LiOH [P4/nmm], 2D slab, 1 layer thick by HSE06+D4 → conduction band minimum below the vacuum level 0.8 eV
MgSn₂Br₆ [P3̄1m], (101̄0) surface, 6.1-Å-thick slab by DFT (LDA) → conduction band minimum below the vacuum level 4.0 eV
KCl, (110)-oriented film, ~9 Å thick, outermost K replaced by Na by DFT-PBEsol → conduction band minimum below the vacuum level 2.2 eV
CuPt-ordered Ga2AsSb [R3m], (11-20) surface, 6.3 Å film by DFT-PBE → conduction band minimum below the vacuum level 4.6 eV
Hf₃S₅Se [R3], 2D slab, 2 layers thick by HSE06@PBE → conduction band minimum below the vacuum level 4.7 eV
SnGeSe₂ [P2₁/m], 2D slab, 2 layers thick by DFT (LDA) → conduction band minimum below the vacuum level 4.3 eV
monoclinic Ag₂Te, (010) surface, 9.1-Å-thick slab by DFT-PBE → conduction band minimum below the vacuum level 4.1 eV
ScInO₃ [R3̄], (0001) surface, 9.6-Å-thick slab by DFT (LDA) → conduction band minimum below the vacuum level 3.9 eV
CdSnPBi [R3m], (112̄0) surface, 4.5-Å-thick slab by DFT-PBE → conduction band minimum below the vacuum level 4.1 eV
PbS, 2D slab by optB88-vdW → conduction band minimum below the vacuum level 2.8 eV
β-PbO, 2D slab, 1 layer thick by HSE03 → conduction band minimum below the vacuum level 1.8 eV
Cs2HfCl6 [Fm-3m], (111) surface, 17.9 Å film by HSE06@PBE → conduction band minimum below the vacuum level 2.0 eV
stishovite (SiO₂), (001) surface, 6.7-Å-thick slab by HSE06@PBE → conduction band minimum below the vacuum level 4.1 eV; vs experiment: SiO2 (amorphous): electron affinity 0.9 eV (298 K)
YCl3 [C2/m], sheet, 1 layer by HSE06@PBE → conduction band minimum below the vacuum level 2.7 eV
Ge₄TeSe₃, 2D slab by revPBE → conduction band minimum below the vacuum level 3.2 eV
MoSe₂, 2D slab by optB88-vdW → conduction band minimum below the vacuum level 4.0 eV